Simulation summary

Q: What does DFT-HSE06 give for pyrochlore V2Lu2O7 (at 2 gigapascals)?
A: The net magnetic moment μ is 0.18 μ_B/atom.
In the lab, V2Lu2O7 (pyrochlore, Fd-3m) at ambient pressure shows a saturation moment per atom of 0.169 μB (4.2 K).

Q: What does DFT-HSE06 give for CaLi2PH (Cmcm) (using the Li2SrPH cell parameters)?
A: The computed minimum direct band gap is 2.102 eV.

Q: What does GFN1-xTB (tight binding) give for GaB5P6 (P3m1)?
A: The cell volume per atom is 13.6 Å3/atom.

Q: What does Stillinger-Weber (force field) give for Zn5HgS5Se (P3m1) (-2.4% uniaxial deformation along [0001])?
A: The cell volume per atom is 21.0 Å3/atom.

Task: estimate the DFT-HSE06 result for ThCu2Sb2 (thorium copper antimonide) (P-3m1).
Answer: computed band-gap energy 0.00 eV

Task: estimate the DFT-PBEsol result for the Ta-V-W compound Ta4VW (C2/m) (shear strain of +2.25% between the [010] and [001] directions).
Answer: D(E) averaged from about 0.2 eV below to about 0.2 eV above E_F 1.210 states/eV per atom, strain energy E_s 1.627 meV per atom and shear stress σ_s 1.392 GPa

Task: estimate the PBEsol+DMFT result for BiTiO3 (R-3c).
Answer: largest lasting magnetic moment of any d shell in the paramagnetic regime 0.319 Bohr magnetons, largest equal-time local magnetic moment of any d shell 1.280 Bohr magnetons and QP mass enhancement 1.675

Task: estimate the mBEEF result for ordered Zn2PdGa0.5Al0.5 (P-6m2).
Answer: D(E) averaged from about 0.2 eV below to about 0.2 eV above E_F 0.218 states/eV per atom

Task: estimate the DFT-PBEsol result for the Li-Mg-Co-Pb compound LiMgCoPb (F-43m) (using the LiMgPtPb cell parameters).
Answer: θ_D from elastic constants 259.2 K

Q: What does PET-OMat-S (machine-learned potential) give for Mg2CrN3 (magnesium chromium nitride) (C2/c)?
A: The cell volume per atom is 11.3 Å3/atom.

Q: What does DFT-HSE06 give for Ca2OsBiO6 (calcium osmium bismuth oxide) (R-3) (under biaxial strain of -1% in the (0001) plane)?
A: The cell volume per atom is 13.6 Å3/atom.

Task: estimate the DFT-PBEsol result for Cu4P3Se4 (P-1).
Answer: cell volume per atom 19.4 Å3/atom

Q: What does DFT-r2SCAN give for the Zr-Pd-Al compound ZrPd2Al (P63/mmc)?
A: The crystallographic density D_x is 8.041 g/cm^3, the avg. NN distance r_NN is 2.648 Å, the a is 4.285 Å, the c is 8.600 Å and the average distance from the Zr site to its 8 nearest neighbors is 2.859 Å.

Q: What does DFT-HSE06 give for ScCl3 (scandium chloride) (P63/m)?
A: The computed band-gap energy is 4.61 eV.

Task: estimate the DFT (LDA) result for Cs2MoF5 (cesium molybdenum fluoride) (P4/mmm).
Answer: net magnetic moment μ 0.00 μ_B/atom

Q: What does WC give for the Sc-Pt-Ni-Cu compound ScPtNiCu (Pmmm) (remark: doubtful: it includes the strain energy of another functional's geometry)?
A: The heat of formation is -0.66 eV/atom.

Task: estimate the MEAM (force field) result for rock-salt NbC (under biaxial strain of -1.6% in the (110) plane).
Answer: strain energy E_s 11.87 meV per atom and mean in-plane stress (negative in compression) -10.17 GPa

Task: estimate the PET-OMat-S (machine-learned potential) result for the Ta-Co-Al compound TaCo5Al4 (P4/mmm) (remark: without LO-TO splitting).
Answer: highest Γ-point phonon frequency 394 1/cm

Task: estimate the DFT-r2SCAN result for the Cr-Ir compound Cr3Ir7 (C2/m).
Answer: cell volume per atom 13.8 Å3/atom

Task: estimate the WC result for TiZnIn2 (P4/mmm) (remark: without LO-TO splitting).
Answer: highest Γ-point phonon frequency 247 1/cm

Task: estimate the WC result for LiHg2AlSe4 (lithium mercury aluminum selenide) (I-4).
Answer: elastic stiffness constant C13 39.41 GPa, elastic stiffness constant C33 57.72 GPa, elastic stiffness constant C44 16.49 GPa, ν_VRH 0.366, speed of sound (longitudinal, polycrystalline) 3.265 km/s and polycrystalline transverse sound velocity 1.502 km/s

Task: estimate the MN15-L result for W2Ta3Ni (P4/mmm) (+6.75% shear strain between [001] and [100]).
Answer: computed band-gap energy 0.00 eV

Task: estimate the PET-OMat-S (machine-learned potential) result for CoRh3Bi4S4 (cobalt rhodium bismuth sulfide) (R3).
Answer: heat of formation -0.33 eV/atom

Q: What does DFT-PBEsol give for NbCu3SeTe3 (R3m) (remark: without LO-TO splitting)?
A: The highest Γ-point phonon frequency is 298 1/cm.